Ti2SbP (P63/mmc), on the lattice of Zr2SbP / rSCAN / theoretical band-gap energy 0.00 eV